r²SCAN+rVV10 predicts that the band of the umbrella of CH3 bonded to N (mixed with the antisymmetric deformation of CH3 bonded to N; 7 modes per cell) at the reacting site after the step Hf(NMe2)4 → Hf(NMe2)3* + NMe2* on clean GaN(101̄0) (cell area 1.0 nm²) (remark: not checked against measurements; the product may have lower forms) has an IR intensity per cell from the dynamic dipole normal to the surface of 0.9 km/mol.
rev-vdW-DF2 predicts that a bilayer of BiTeI (Te-Bi-I from the bottom) sliding from AbC AbC to AbC BcA stacking (bottom-up stacking notation, uppercase anions) (remark: not checked against measurements; sensitive to the choice of valence shells) has an AbC AbC-stacked interlayer binding energy of 15.37 meV/Å², a sliding barrier out of AbC AbC stacking of 27.09 meV per unit cell, an energy barrier per unit area for interlayer sliding away from AbC AbC stacking of 1.650 meV/Å², an interlayer slip barrier from AbC BcA stacking of 15.97 meV per unit cell and an interlayer shear strength τs out of AbC AbC stacking of 320 MPa.
harmonic transition-state theory on RPBE//rev-vdW-DF2 gives C₂H₆* dissociation to C₂H₅* and H* on C54-phase TiSi₂(131) with mixed Si/Ti termination (indexed with a < b < c) (remark: the barrier may be too low, as DFT didn't follow the whole path) a log10(kf/s⁻¹) at 200 °C of 1.5, a log10(kf/s⁻¹) at 300 °C of 3.2, a log10(kf/s⁻¹) at 400 °C of 4.5, a log10(k_rev/s⁻¹) at 300 °C, per site at unit coverages of 8.4 and a log₁₀ of the surface reaction probability per collision from the gas phase at 300 °C of -11.6.
rev-vdW-DF2//r²SCAN+rVV10 predicts that the etch step *Zr + *OH + HCl(g) + H2O(g) → *Zr-Cl + H2O(g) + H2O(g) (HCl turning OH into H2O, with H2O as the proton's relay) on hydroxylated monoclinic ZrO2(001), with 7.5 bridging OH per nm² (1.07 nm² cell) (remark: not checked against measurements; a better way to the gas may need less; no saddle was found) has an overall activation barrier including desorption (largest uphill energy difference from any state to a later one) of 1.74 eV.
HSE06 gives Pd on In's site in bixbyite In2O3 (Ia-3) (charge 0, spin 1/2, on the In site with 6 O at a mean 2.18 Å, about Ci symmetry, nucleus: Pd with 6 O at 2.06 to 2.27 Å, part of the defect and with the most spin) (remark: transition-metal guests' couplings missed their lab check; the orbital term is left out, and may be large) an anisotropic hyperfine parameter b for ¹⁰⁵Pd (A∥ = a + 2b) of -36.5 MHz.
ωB97M-V/SMD//B3LYP-D4 predicts that the transition structure of the aqueous acid hydrolysis (H₃O⁺) of W-O in the WO₂(OH)-OWO₂OH model cluster of WO₃ (no further explicit waters, etchant at 1 mol/L, hydrolysis; at this point: W-O breaks) has a Wiberg bond index of the W–O bond to the leaving group of 0.04, an IAO atomic charge at the W centre of 2.24 e and a leaving O atom charge (IAO) of -0.70 e.
PBE0-D3(BJ)//ωB97X-D3(BJ) gives the gas-phase protolysis Pt(CH3)2CpI + HI → Pt(CH3)CpI2 + CH4 (remark: the same calculation in ωB97M-V missed its lab check on activation energies) a relative enthalpy ΔH of the singlet TS in step 1 of 2 at 298 K (separated reactants as zero) of 91.3 kJ mol⁻¹.
HSE06 gives a Si dangling bond backed by two Si and one Ge near the SiO₂/Si₀.₅Ge₀.₅(001) interface, with the Si₀.₅Ge₀.₅ strained to Si (0.8 Å into the Si0.5Ge0.5 from interface 2, total charge +1, reaction: Si-H + H in a bond of the channel → bare Si + H2) (remark: one path at one site in one model; the H2 is bound to the site; this method missed its lab check) a reverse barrier of 0.35 eV.
r2SCAN predicts that an O atom (bonded to 1 Ga and 2 Zn; 2.83 Å from the defect) at an O vacancy (charge 0; the missing O was bonded to 2 Ga and 1 Zn; nearest metals Zn at 1.5 Å, Ga at 1.9 Å, Ga at 2.4 Å, Ga at 2.9 Å and Zn at 3.2 Å) in amorphous Ga-Zn oxide (Ga:Zn = 1:2) (remark: such values missed their lab check; a learned potential made the glass; includes a lasting rearrangement of the glass) has a ¹⁷O quadrupole coupling constant (C_Q) of 4.80 MHz and an EFG asymmetry parameter η of 0.30.
r²SCAN on r²SCAN+rVV10 geometries gives the reaction S-S + HCl → S-Cl + H-S of one molecule with one S-S bond in amorphous GeS2 (at one 2.06 Å bond picked for a low product, with the attacked S bonded to 1 S and 1 Ge, and the leaving S to 1 S and 1 Ge at an angle of 114° to the bond) (remark: the same calculation in r2SCAN+rVV10 missed its lab check on reaction energies; a learned potential made the glass) an energy of the product minus that of the free molecule plus the empty glass of -0.08 eV.
ωB97M-V//r²SCAN+rVV10 gives OH adsorbed on Si(111), with one F on each top Si atom (coverage 0.87 per nm², intact) (remark: not checked against measurements; an idealized termination; a bond of the surface opens) an energy of adsorption, negative when adsorption is favorable of -2.48 eV.
DD-r²SCAN gives aluminum substituting for germanium (Al_Ge) in quartz-type GeO₂ (total magnetic moment 1 μB for q = 0 and 0 μB for q = -1) a transition level ε(0/-1) measured from the VBM of 2.76 eV and a transition level ε(0/-1) measured down from the CBM of 5.07 eV.
B3LYP-D4/C-PCM with no outer waters predicts that [Nb(O₂)₃(H₂O)₂]- in aqueous media (roughly dodecahedral, singlet, ligand bound by 6 O; ligand, in any protonation state: peroxide) has a minimum Nb–O_ligand bond length of 1.983 angstrom, a longest Nb–O_L distance of 2.006 angstrom, a shortest Nb–OH2 bond length of 2.247 angstrom and a length of the longest niobium–water bond of 2.371 angstrom.
r²SCAN+rVV10 predicts that HfO₂ + 6.25 at.% Er (cation basis), orthorhombic Pbca, antipolar, with 1.56% of O sites empty to balance the dopant charge (epitaxial constraint: polar phase (001), biaxial strain -2%, orientation of lowest energy for this phase, 1 SQS, Hf₃₀Er₂O₆₃) has an average QTAIM atomic charge of Er of 2.22 e, an average QTAIM atomic charge of Hf of 2.72 e and an average QTAIM atomic charge of O of -1.37 e.
HSE06 on r²SCAN+rVV10 geometries predicts that t-Hf₀.₅Zr₀.₅O₂:Be (P42/nmc) with 3.12% Be on the cation sublattice and 1.56% charge-compensating V_O on the O sublattice (epitaxial constraint: polar phase (001), biaxial strain 0%, orientation of lowest energy for this phase, 1 SQS, Zr₁₆Hf₁₅BeO₆₃) (remark: the same calculation in r2SCAN+rVV10 missed its lab check; the tetragonal cell is distorted, and is tetragonal only on average) has a relative energy with respect to the ferroelectric Pca2_1 film of 21.8 meV per formula unit.
r2SCAN gives an O atom (bonded to 1 In, 1 Ga and 2 Zn; 2.88 Å from the defect) at an O vacancy holding one H (charge +1; as H on metal; the missing O was bonded to 1 In, 1 Ga and 1 Zn; nearest metals Ga at 2.1 Å, Zn at 2.1 Å, In at 2.7 Å, Ga at 2.7 Å and Zn at 3.1 Å) in amorphous phase of In-Ga-Zn-O with 1:4:1 cation stoichiometry (remark: not checked against measurements; a learned potential made the glass; without the cell's charged background, about 0.2 eV higher per unit of positive charge; with the core hole its sign may differ) an initial-state chemical shift of the O 1s binding energy from its mean in the defect-free film of 0.01 eV and a ΔEB(O 1s, initial state) with respect to the same site in the defect-free cell of 0.02 eV.
r2SCAN gives an O atom (bonded to 4 In; 3.32 Å from the defect) at an O vacancy holding one H (charge -1; as H on metal; the missing O was bonded to 3 In; nearest metals In at 1.7 Å, In at 2.0 Å, In at 2.3 Å, In at 2.9 Å and Zn at 3.4 Å) in non-crystalline In-Zn oxide of metal composition In:Zn = 5:1 (remark: not checked against measurements; a learned potential made the glass; the structure isn't a minimum in HSE06; it may ionize in a larger cell; metals trap two of the electrons, and in HSE06 such forms are almost never as stable as charge +1; without the cell's charged background, about 0.2 eV higher per unit of positive charge; with the core hole its sign may differ) an initial-state chemical shift of the O 1s binding energy from its mean in the defect-free film of 0.06 eV and a ΔEB(O 1s, initial state) with respect to the same site in the defect-free cell of -0.19 eV.
r2SCAN predicts that InP (F-43m) with Ca on 1.56% of the In sites (3.1×10²⁰ cm⁻³) (periodic array of neutral dopants, at the undoped r2SCAN+rVV10 lattice) (remark: not checked against measurements) has a spin-orbit correction to the Fermi level's depth below the valence band maximum of the undoped host with rigid bands at the same hole density of 0.025 eV.
harmonic transition-state theory on RPBE//rev-vdW-DF2 predicts that the reaction TiCpCl3* → TiCl3* + (Cp)* on Al-terminated Al3Ti(110) precovered with 17.1 Al per nm² (surface cell area 1.4 nm²) (remark: the barrier may be too high, as the path starts above the reactants' lowest state; DFT didn't follow the whole path; may be too fast, as any rise to the separated fragments isn't counted) has a log10(kf/s⁻¹) at 200 °C of -2.5, a log10(kf/s⁻¹) at 300 °C of 0.2, a log10(kf/s⁻¹) at 400 °C of 2.2 and a log₁₀ of the surface reaction probability per collision from the gas phase at 300 °C of -17.3.
r2SCAN predicts that an O atom (bonded to 1 In and 2 Ga; 3.16 Å from the defect) at an O vacancy (charge +2; the missing O was bonded to 2 In and 2 Zn; nearest metals Zn at 2.2 Å, In at 2.2 Å, Zn at 2.6 Å, In at 2.6 Å and Ga at 3.3 Å) in amorphous phase of In-Ga-Zn-O with 5:1:6 cation stoichiometry (remark: not checked against measurements; a learned potential made the glass; without the cell's charged background, about 0.2 eV higher per unit of positive charge; with the core hole its sign may differ) has an initial-state chemical shift of the O 1s binding energy from its mean in the defect-free film of 0.65 eV and a ΔEB(O 1s, initial state) with respect to the same site in the defect-free cell of -0.22 eV.
r²SCAN+rVV10//rev-vdW-DF2 predicts that the reaction chd* → cyclo[CH2CHCHCHCHCH]* + H* on Ru(0001) precovered with 2.9 tmm per nm² (1.02 nm² cell, chd: 1,3-cyclohexadiene, tmm: trimethylenemethane) (remark: the same calculation in rev-vdW-DF2 missed its lab check on clean surfaces' barriers; it binds differently on the clean surface) has a ΔΔE_TS (covered − clean, each vs. gas phase) of 2.85 eV.
HSE06 predicts that a cobalt substitutional (Co_C) in C (Fd3̄m) (charge 0, spin 1/2, about C2v symmetry, nucleus: Co with 4 C at 1.73 to 1.75 Å, part of the defect and with the most spin) has an atomic spin population (Voronoi partitioning) of 0.569 electrons, a local s-channel spin population (PAW-sphere projection) of 0.003 electrons, a PAW-sphere p spin population of the atom of 0.140 electrons and a Nd↑ − Nd↓ in the atom's PAW sphere of 0.447 electrons.
PBEsol on r²SCAN+rVV10 geometries predicts that a free-standing (100) slab of polar orthorhombic (Pca21) Hf₀.₅Zr₀.₅O₂ with 6 cation layers (polar along c, Hf and Zr alternating plane by plane, 1×2 supercell, clean, 1 Be replacing Hf and 1 missing O per 51 Å² cell, dopants placed in the surface cation layer of the face that had the lower vacuum level prior to doping) (remark: the same calculation in r2SCAN+rVV10 missed its lab check; the doped film is only metastable with the dopants in the middle; includes a rearrangement of a face with the dopants in the middle) has a Be segregation energy relative to the film centre, negative when favourable of -2.767 eV per Be.
r²SCAN+rVV10 with HSE06 band edges gives a molybdenum interstitial (Moᵢ) in ordered GeSe₀.₇₅S₀.₂₅ (P1̄) (alloy with an ordered atomic arrangement) (remark: a lower state may be missing; less sure for a partly filled d or f shell) a transition level ε(+3/+2) measured from the VBM of 0.46 eV, a transition level ε(+3/+2) measured down from the CBM of 1.00 eV, a transition level ε(+2/0) measured from the VBM of 0.60 eV, a transition level ε(+2/0) measured down from the CBM of 0.86 eV, a transition level ε(0/-2) measured from the VBM of 1.03 eV and a transition level ε(0/-2) measured down from the CBM of 0.43 eV.
RPBE//r²SCAN+rVV10 gives the reaction AlMe3 → AlMe2* + Me* (dissociative adsorption) on bare InAs(110) (1.57 nm² cell) (remark: not checked against measurements) an adsorption energy prior to reaction, negative for binding of -0.08 eV, an energy of reaction, from isolated reactants to product of 0.15 eV and an energy of the product at the best site found, relative to the separated reactants of -0.08 eV.
r²SCAN+rVV10 predicts that an O atom (bonded to H and C, and to La of the surface; donating an H bond to O) of intact adsorbed MeOH on bare hexagonal La2O3(0001) (coverage 0.83 per nm²) (remark: at best metastable, as a reacted form is lower) has an O–H bond length of 1.00 angstrom, an O–C bond length of 1.42 angstrom, an adsorbate–surface O–La bond length of 2.64 angstrom, a length of the hydrogen bond donated to oxygen, measured between H and the acceptor of 1.66 angstrom and a Δz above the uppermost heavy atom of the adsorbate-free surface of 2.0 angstrom.
r2SCAN gives an O atom (bonded to 2 Ga; 2.84 Å from the defect) at an O vacancy holding two H (charge 0; as two H on metals; the missing O was bonded to 1 In and 2 Ga; nearest metals Ga at 1.6 Å, Ga at 2.1 Å, In at 2.4 Å, Ga at 3.2 Å and Ga at 3.6 Å) in non-crystalline In-Ga oxide of metal composition In:Ga = 1:5 (remark: such values missed their lab check; a learned potential made the glass) a ¹⁷O quadrupole coupling constant (C_Q) of -4.90 MHz and an EFG asymmetry parameter η of 0.79.
r2SCAN predicts that an ordered alloy with Te on 1 of 16 W sites in W (Im-3m) (neutral W15Te cell of symmetry Pm-3m, in tension along [100], other stresses relaxed) (remark: not checked against measurements; earlier instabilities weren't tested) has an ideal tensile strength σ_ideal at the first Cauchy stress maximum of 24.8 GPa, an engineering strain corresponding to the ideal tensile strength of 15 % and a Δσ_ideal/σ_ideal(pure host) of -23.3 %.
r2SCAN predicts that the hafnium-fluorine pair (Hf_Si–Fᵢ) in α-quartz SiO₂ (P3₂21) (spin state with total moment 0 μB for defect charge +1 and 1 μB for defect charge 0, metastable form of the defect at charge +1) (remark: the same atoms are lower as another defect; one vibration describes it poorly; one charge would lose its carrier to a band; from an extrapolated curve; such barriers missed their lab check, and real ones can be far lower) has a classical activation energy for electron capture at charge +1, from the CC diagram of 0.98 eV.
HSE06 at r²SCAN's lattice gives the silicon-strontium pair (Si_Hf–Sr_Hf) in ordered Hf₀.₅Zr₀.₅O₂ (Pc) (polar orthorhombic phase, Hf and Zr in alternate (001) planes, charge -2, C1 symmetry, local vibrational mode: the highest of 3) (remark: its lab check passed, but had no case like this) a harmonic vibrational wavenumber of 891 cm^-1.
RPBE//rev-vdW-DF2 gives H₂O₂(ad) → 2 OH(ad) on Rh(111) (PF₃ precoverage: 3.0 nm⁻²) (surface cell area 1.01 nm²) (remark: the clean surface's value is doubtful) a ΔΔE_TS (covered − clean, each vs. gas phase) of 0.18 eV.
B3LYP-D4/C-PCM predicts that the aqueous cleavage of the Si-O bond of Si(CH=CH2)(CH3)2-OSiH3 (a cluster model of a silylated oxide or low-k film) by H3PO4 (3 extra explicit H2O, [etchant] = 1 M, direct route, no adduct) (remark: this method missed its lab check) has an increase in Gibbs energy at 25 °C across the pair of points setting the barrier in ωB97M-V of 105.0 kJ mol⁻¹.